Computed values

bare monoclinic ZrO2(-111), surface Zr atom (bonded to 6 O, and to F of the adsorbate; 0.9 Å below the adsorbate-free surface's top heavy atom; one of 2 alike) beside intact adsorbed octafluorocyclobutane, coverage 0.75 per nm² by r2SCAN on r2SCAN+rVV10 geometries => ground-state Bader charge of Zr 2.63 e, q_Bader(Zr) with the core hole (hole charge included) 2.69 e, spread of initial-state Zr 3d5/2 binding-energy shifts over like sites (maximum minus minimum) 0.18 eV
N6 Ta5 [P63/mcm, hexagonal], zirconium at the tantalum position (ZrTa), lowest-energy inequivalent site by DFT (r2SCAN) => QTAIM atomic charge q(Zr) 2.25 e, Zr magnetic moment 0 μ_B, relaxation volume 3.3 Å^3, minimum Zr-N distance 2.18 Å
(101) face of alpha-cristobalite SiO2 carrying 4.9 hydroxyls per square nanometre as single silanols, Zr atom (bonded to 4 O, and to O of the surface) of intact adsorbed Zr(OEt)4, coverage 0.61 × 10¹⁴ cm⁻² by r2SCAN on r2SCAN+rVV10 geometries => ground-state Bader charge of Zr 2.60 e, q_Bader(Zr) with the core hole (hole charge included) 2.63 e, adsorbate's uptake of Bader electrons in response to core ionisation (overstates the charge transfer) 0.11
excess Zr atom in non-crystalline Ru72B28, atom relaxed after insertion at the largest voids, unweighted mean over sites by DFT (r2SCAN) (remark: a learned potential made the glass) => Bader charge of Zr at the saddle point of the lowest-barrier hop 1.69 e, Bader volume of Zr at the transition state of the easiest hop 12.0 Å^3, atomic magnetic moment of Zr at the saddle of the minimum-barrier hop 0 μ_B, shortest interatomic distance to Zr at the saddle point of the minimum-barrier jump 2.45 Å
bixbyite scandium sesquioxide, zirconium at the scandium position (ZrSc), charge -1, on the Sc site with 6 O at 2.08 to 2.16 Å, atom: Zr with 6 O at 2.07 to 2.35 Å, part of the defect by DFT (r2SCAN) => ground-state Bader charge of Zr 2.00 e